Computed values

PET-OMat-S (machine-learned potential) predicts that Ga2Al2TeSe5 [P1] has an atomic volume of 27 Å^3/atom.

hybrid DFT (HSE06) gives tetragonal intermetallic Ti$_{8}$CuNi$_{2}$Pt [I4/mmm] an atomic volume of 15 Å^3/atom.

DFT (PBEsol) gives orthorhombic SnIn$_{3}$Al$_{4}$Cu$_{4}$Sc$_{4}$ [Immm] an atomic volume of 17 Å^3/atom.

PET-OMAD-S (machine-learned potential) gives orthorhombic intermetallic Ti$_{2}$Al$_{3}$Pt$_{3}$ [Pmmn] an atomic volume of 15 Å^3/atom.

PET-OMAD-S (machine-learned potential) predicts that TiWAg₃Al₃ intermetallic [Pmmm, No. 47] has an atomic volume of 16 Å^3/atom.

HSE06+D3(BJ) gives monoclinic aluminum gallium tin telluride (AlGa$_{3}$Sn$_{4}$Te$_{4}$) [Pm] an atomic volume of 31 Å^3/atom.

MS-PBEl gives monoclinic potassium platinum selenide (K$_{2}$PtSe$_{2}$) [C2/m] an atomic volume of 28 Å^3/atom.

hybrid DFT (HSE06) predicts that rhombohedral lead hafnium zirconium oxide (Pb$_{2}$HfZrO$_{6}$) [R$\bar{3}$] has an atomic volume of 14 Å^3/atom.